Computed values

According to rev-vdW-DF2//r2SCAN+rVV10, the reaction C-H* + RuO4 → C-(RuO4·H)* on amorphous SiO₂ slab bearing 4.1 surface Si-CH₃ groups per nm² (lateral cell area: 1.45 nm²) (remark: r2SCAN+rVV10 missed its lab check on barriers; may include the release of crowding strain; one patch of a glass that a learned potential made; the slab may have a lower form) has a transition-state energy referenced to the reactants at infinite separation of 0.89 eV.